Computed values

VMo3 [Fm-3m, No. 225] was studied in r2SCAN+rVV10, where its formation energy equals -0.11 eV/atom.

Cu2ZnI4 [I-42m, No. 121] was studied in r2SCAN, where its formation energy equals -0.55 eV/atom.